{"compound": "SiO₂ film on the Si(001) substrate in model 3", "system": "O atom (bonded to 2 Si at 1.62 to 1.65 Å with an angle of 134°; 3.0 Å from the defect's centre; 1.3 Å into the amorphous SiO2 from the interface) at a Si dangling bond (backed by three Si, a centre of the Pb family) with B in place of the Si (charge 0; 1.2 Å into the Si from the interface) in a stack", "method": "HSE06 ΔSCF", "remark": "atoms' shifts narrowly missed their lab check; one small model of the interface", "O 1s binding energy shift with respect to the same atom without the defect [eV]": 0.02}
{"compound": "amorphous In-Zn oxide (In:Zn = 2:1)", "system": "O atom (of a hydroxyl; neighbours Zn at 2.12 Å (which has 4 O), In at 2.17 Å (6 O), In at 2.30 Å (6 O); H at 0.979 Å; 0.98 Å from the defect) at interstitial H (charge -1; as a hydroxyl; nearest metals Zn at 2.5 Å, In at 2.5 Å, Zn at 2.5 Å, In at 2.9 Å and Zn at 3.1 Å)", "method": "HSE06 ΔSCF on r²SCAN geometries", "remark": "a learned potential made the glass; it may ionize in a larger cell; metals trap two of the electrons, and in HSE06 such forms are almost never as stable as charge +1; without the cell's charged background, about 0.2 eV higher per unit of positive charge", "EB(O 1s) − ⟨EB(O 1s, defect-free film)⟩ [eV]": 1.35}
{"compound": "hexagonal La₂O₃", "space_group": "P3̄m1", "system": "V_La–Zr_La pair, charge -2, atom: O with 1 Zr at 2.08 Å and 3 La at 2.48 to 2.92 Å, 2.1 Å from the defect", "method": "r²SCAN ΔSCF", "remark": "such values missed their lab check", "oxygen 1s core-electron binding energy minus its value at the same site in the defect-free lattice [eV]": -0.04, "O 1s core-level binding energy shift relative to the average over O sites in the perfect crystal [eV]": -0.31, "initial-state contribution to the O 1s core-level shift relative to the same site in the perfect crystal [eV]": -0.23, "core-hole screening component of the oxygen 1s XPS chemical shift vs. the same crystallographic site in the defect-free crystal [eV]": 0.19}
{"compound": "amorphous In-Zn oxide (In:Zn = 5:1)", "system": "O atom (neighbours In at 2.09 Å (which has 5 O), In at 2.21 Å (5 O), In at 2.25 Å (5 O), In at 2.29 Å (6 O); 2.47 Å from the defect) at an O vacancy with one H 3.4 Å away (charge -1; as H on metal; the missing O was bonded to 3 In and 1 Zn; the metals nearest to the vacant site are In at 1.7 Å, In at 2.0 Å, In at 2.4 Å, In at 2.5 Å and Zn at 3.7 Å)", "method": "LAK ΔSCF on r²SCAN geometries", "remark": "not checked against measurements; a learned potential made the glass; the structure isn't a minimum in HSE06; it may ionize in a larger cell; metals trap two of the electrons, and in HSE06 such forms are almost never as stable as charge +1; without the cell's charged background, about 0.2 eV higher per unit of positive charge", "EB(O 1s) − ⟨EB(O 1s, defect-free film)⟩ [eV]": 0.12}
{"compound": "amorphous Ga-Zn-O with Ga:Zn = 2:1", "system": "O atom (of a hydroxyl; neighbours Ga at 1.87 Å (which has 4 O), Ga at 2.03 Å (5 O); H at 0.971 Å; 0.97 Å from the defect) at interstitial H (charge -1; as a hydroxyl; nearest metals Ga at 2.4 Å, Ga at 2.6 Å, Ga at 2.8 Å, Ga at 2.9 Å and Ga at 3.1 Å)", "method": "r²SCAN ΔSCF", "remark": "a learned potential made the glass; metals trap two of the electrons; without the cell's charged background, about 0.2 eV higher per unit of positive charge", "EB(O 1s) − ⟨EB(O 1s, defect-free film)⟩ [eV]": 1.62}
{"compound": "clean (101̄0)-oriented GaN surface", "system": "O atom (in CHO2; bonded to C, and to Ga of the surface; one of 2 alike) of reacted HCOOH (split into CHO2 (on Ga) and H (on N)), adsorption density 1.01 nm⁻²", "method": "r²SCAN ΔSCF on r²SCAN+rVV10 geometries", "remark": "not checked against measurements; other products may be lower", "EB(O 1s) − EB(O 1s, O bonded to C in HCOOH gas) [eV]": -1.17, "initial-state component of the O 1s binding energy shift with respect to O bound to C in gaseous HCOOH [eV]": 1.09, "core-hole screening part of the O 1s CLS relative to O bonded to C in an isolated HCOOH molecule [eV]": -2.26}
{"compound": "Pt(111) surface with a 1/4 ML (2×2) oxygen overlayer in fcc hollow sites", "system": "O atom (in C9H9O3Ru; bonded to C; O-C 1.17 Å; one of 2 alike) of the adsorbed product of the step Ru(dmbd)(CO)3 → C9H9O3Ru* + H* (Ru(dmbd)(CO)3 dissociates at a C-H bond of one of the diene's methyls; dmbd = 2,3-dimethylbutadiene), adsorption density 0.94 nm⁻²", "method": "r²SCAN ΔSCF on r²SCAN+rVV10 geometries", "remark": "not checked against measurements; the program warned about the relaxation's electronic state; the product may have lower forms", "O 1s binding energy plus the adsorbate-free surface's work function, minus the 1s binding energy of O bonded to C in gas-phase Ru(dmbd)(CO)₃ [eV]": -2.32, "initial-state part of the O 1s shift (relative to O bonded to C in gaseous Ru(dmbd)(CO)3, after adding the adsorbate-free surface's work function) [eV]": 0.34, "final-state (screening) part of the O 1s shift (relative to O bonded to C in gaseous Ru(dmbd)(CO)3, after adding the adsorbate-free surface's work function) [eV]": -2.66}
{"compound": "a-Al₂O₃-coated a-InGaZn₄O₇", "system": "O atom (bonded to 2 Al at 1.77 to 1.90 Å and 1 Ga at 1.86 Å; 0.4 Å into the amorphous Al2O3 from the interface) in a stack", "method": "HSE06 ΔSCF", "remark": "atoms' shifts narrowly missed their lab check; one small model of the interface", "O 1s BE shift (reference: mean peak position inside the amorphous Al₂O₃ film) [eV]": 0.75}
{"compound": "rutile GeO2", "space_group": "P42/mnm", "system": "Al on Ge's site next to Si on Ge's site, charge -1, atom: O with 1 Si at 1.76 Å, 1 Ge at 1.88 Å and 1 Al at 1.89 Å, 1.8 Å from the defect", "method": "PBEsol ΔSCF on r²SCAN geometries", "remark": "such values missed their lab check", "O 1s core-level binding energy shift from the defect-free crystal [eV]": -0.60}
{"compound": "amorphous In-Ga-O with In:Ga = 1:2", "system": "O atom (of those within 4 Å) whose 1s level changes most at an O vacancy holding one H (charge +1)", "method": "LAK ΔSCF on r²SCAN geometries", "remark": "not checked against measurements; a learned potential made the glass; without the cell's charged background, about 0.2 eV higher per unit of positive charge; some sites aren't minima in HSE06; some sites include a lasting rearrangement of the glass", "mean O 1s core-level binding-energy shift over 24 sites (relative to the O mean in the defect-free film) [eV]": 0.27, "Eb(O 1s, lowest of 24 sites) − Eb(O 1s, defect-free film mean) [eV]": -1.05, "O 1s core-level shift (CLS) from the mean O 1s BE of the defect-free film, maximum across 24 sites [eV]": 1.08, "mean O 1s core-level binding-energy shift over the 6 sites bonded to 3 Ga (relative to the O mean in the defect-free film) [eV]": 0.49, "mean core-level binding-energy shift ΔEB of O 1s (3 sites bonded to 2 In and 1 Ga, zero at the O average of the defect-free film) [eV]": -0.25, "mean core-level binding-energy shift ΔEB of O 1s (3 sites bonded to 2 In and 2 Ga, zero at the O average of the defect-free film) [eV]": 0.25}
{"compound": "α-quartz SiO₂", "system": "Liᵢ–Ge_Si pair, charge -1, atom: O with 1 Si at 1.59 Å, 1 Li at 1.92 Å and 1 Ge at 1.94 Å, 1.7 Å from the defect", "method": "r²SCAN ΔSCF", "remark": "such values missed their lab check", "O 1s core-level binding energy shift from the defect-free crystal [eV]": -2.43, "initial-state contribution to the O 1s core-level shift relative to the perfect crystal [eV]": -1.80, "final-state term of the O 1s CLS (referenced to the defect-free bulk) [eV]": -0.63}
{"compound": "amorphous InGaZnO_x (In/Ga/Zn molar ratio 3/1/1)", "system": "O atom (neighbours Zn at 1.94 Å (which has 4 O), Zn at 1.95 Å (5 O), In at 2.08 Å (6 O), In at 2.45 Å (6 O)), undefected host, quenched structure no. 6", "method": "LAK ΔSCF on r²SCAN geometries", "remark": "not checked against measurements; a learned potential made the glass", "EB(O 1s) − ⟨EB(O 1s, defect-free film)⟩ [eV]": -0.39}
{"compound": "a-ZrO₂-coated a-SiO₂", "system": "O atom (bonded to 3 Zr at 2.03 to 2.22 Å; 1.6 Å from the defect's centre; 1.9 Å into the amorphous ZrO2 from the interface) at an O vacancy (charge +2; 2.8 Å into the amorphous ZrO2 from the interface) in a stack", "method": "r²SCAN ΔSCF on HSE06 geometries", "remark": "atoms' shifts narrowly missed their lab check; one small model of the interface; includes a wider rearrangement of the stack; atoms move off their sites", "oxygen 1s binding energy minus its average over the interior of the amorphous ZrO₂ lacking the defect [eV]": 0.50}
{"compound": "beta-Ga₂O₃", "system": "Hᵢ–Ge_Ga pair, charge 0, on the Ga site with 4 O at 1.84 to 1.87 Å, atom: O with 3 Ga at 1.85 to 1.95 Å, 2.3 Å from the defect", "method": "r²SCAN ΔSCF", "remark": "such values missed their lab check", "oxygen 1s core-electron binding energy minus its value at the same site in the defect-free lattice [eV]": -0.22, "O 1s core-level binding energy shift relative to the average over O sites in the perfect crystal [eV]": -0.45, "initial-state contribution to the O 1s core-level shift relative to the same site in the perfect crystal [eV]": -0.17, "core-hole screening component of the oxygen 1s XPS chemical shift vs. the same crystallographic site in the defect-free crystal [eV]": -0.05}
{"compound": "amorphous InGaZnO_x (In/Ga/Zn molar ratio 1/2/1)", "system": "O atom (neighbours Ga at 1.82 Å (which has 4 O), Ga at 1.86 Å (4 O), Zn at 2.05 Å (4 O); 2.8 Å from the defect) at an O vacancy with one H 3.3 Å away (charge -1; as H on metal; the missing O was bonded to 2 Ga and 1 Zn; the metals nearest to the vacant site are In at 1.5 Å, Ga at 1.8 Å, Zn at 2.1 Å, In at 3.2 Å and Ga at 3.3 Å)", "method": "LAK ΔSCF on r²SCAN geometries", "remark": "not checked against measurements; a learned potential made the glass; metals trap two of the electrons, and in HSE06 such forms are almost never as stable as charge +1; without the cell's charged background, about 0.2 eV higher per unit of positive charge", "EB(O 1s) − ⟨EB(O 1s, defect-free film)⟩ [eV]": -0.26}
{"compound": "amorphous In-Zn-O with In:Zn = 1:5", "system": "O atom (neighbours Zn at 1.98 Å (which has 4 O), Zn at 2.00 Å (4 O), In at 2.08 Å (5 O), In at 2.29 Å (6 O)), undefected host, quenched structure no. 5", "method": "HSE06 ΔSCF on r²SCAN geometries", "remark": "not checked against measurements; a learned potential made the glass", "EB(O 1s) − ⟨EB(O 1s, defect-free film)⟩ [eV]": -0.19}
{"compound": "o-Hf₀.₅Zr₀.₅O₂(100) on a-SiO₂", "system": "O atom (bonded to 1 Si at 1.59 Å and 1 Hf at 2.03 Å with an angle of 100°; 4.5 Å from the defect's centre; 0.8 Å into the amorphous SiO2 from the interface) at an O vacancy (charge 0; 0.4 Å into the orthorhombic Hf0.5Zr0.5O2 from the interface) in a stack", "method": "HSE06 ΔSCF", "remark": "atoms' shifts narrowly missed their lab check; one small model of the interface; the alloy is an ordered stand-in; includes this model's interface dipole", "O 1s binding-energy shift relative to the defect-free orthorhombic Hf₀.₅Zr₀.₅O₂ mean line [eV]": -0.35}
{"compound": "bare non-crystalline InGaZnO₄", "system": "O atom (bonded to C, and to Zn of the surface) of intact adsorbed dicobalt hexacarbonyl tert-butylacetylene, adsorption density 0.86 nm⁻²", "method": "HSE06 ΔSCF on r²SCAN+rVV10 geometries", "remark": "not checked against measurements; one small patch, and a learned potential made the glass", "core-level O 1s binding-energy shift (relative to O bonded to C in gaseous CCTBA) [eV]": 0.18}
{"compound": "amorphous InGaZnO_x (In/Ga/Zn molar ratio 2/3/1)", "system": "O atom (neighbours Ga at 1.89 Å (which has 5 O), Zn at 2.12 Å (5 O), In at 2.24 Å (6 O), In at 2.33 Å (6 O)), undefected host, quenched structure no. 3", "method": "r²SCAN ΔSCF", "remark": "not checked against measurements; a learned potential made the glass", "EB(O 1s) − ⟨EB(O 1s, defect-free film)⟩ [eV]": -0.74}
{"compound": "HfZrO4", "space_group": "Pc", "system": "Mg on Hf's site next to Sr on Hf's site, polar orthorhombic phase, Hf and Zr in alternate (001) planes, charge 0, atom: O with 1 O at 1.51 Å, 1 Mg at 1.99 Å, 1 Zr at 2.23 Å and 1 Sr at 2.90 Å, 2.0 Å from the defect", "method": "HSE06 ΔSCF on r²SCAN geometries", "remark": "such values missed their lab check", "oxygen 1s core-electron binding energy minus its value at the same site in the defect-free lattice [eV]": 2.45, "O 1s core-level binding energy shift relative to the average over O sites in the perfect crystal [eV]": 2.21}
{"compound": "amorphous Al2O3 on β-Ga2O3(-201)", "system": "O atom (bonded to 1 H at 0.97 Å and 3 Ga at 2.04 to 2.17 Å; bonded to the added H; 0.7 Å into the β-Ga2O3 from the interface) at interstitial H (charge +1; 0.1 Å into the amorphous Al2O3 from the interface) in a stack", "method": "r²SCAN ΔSCF on HSE06 geometries", "remark": "atoms' shifts narrowly missed their lab check; one small model of the interface; the glass has partly ordered", "O 1s core-level binding-energy shift vs. the mean line in undefected β-Ga₂O₃ [eV]": 2.37}
{"compound": "amorphous InGaZnO_x (In/Ga/Zn molar ratio 1/1/2)", "system": "O atom (neighbours Ga at 1.98 Å (which has 4 O), In at 2.06 Å (6 O), In at 2.09 Å (5 O); 2.55 Å from the defect) at interstitial H (charge -1; as H on metal; nearest metals Zn at 1.6 Å, Ga at 1.7 Å, Ga at 3.5 Å, In at 3.5 Å and In at 3.6 Å)", "method": "r²SCAN ΔSCF", "remark": "not checked against measurements; a learned potential made the glass; usually not the lowest form at this charge; without the cell's charged background, about 0.2 eV higher per unit of positive charge", "EB(O 1s) − ⟨EB(O 1s, defect-free film)⟩ [eV]": -0.48}
{"compound": "C-type Y₂O₃", "system": "Si_Y–Ca_Y pair, charge 0, on the Y site with 6 O at 2.25 to 2.33 Å, atom: O with 1 Si at 1.67 Å, 2 Y at 2.53 to 2.55 Å and 1 Ca at 2.78 Å, 1.7 Å from the defect", "method": "HSE06 ΔSCF on r²SCAN geometries", "remark": "such values missed their lab check", "O 1s core-level binding energy shift from the defect-free crystal [eV]": 0.74}
{"compound": "a-HfO₂-coated a-In₃GaZn₂O₈", "system": "O atom (bonded to 1 Ga at 1.85 Å and 2 Hf at 2.00 to 2.15 Å; 0.4 Å into the amorphous HfO2 from the interface) in a stack", "method": "r²SCAN ΔSCF on HSE06 geometries", "remark": "atoms' shifts narrowly missed their lab check; one small model of the interface", "O 1s BE shift (reference: mean peak position inside the amorphous HfO₂ film) [eV]": 0.68}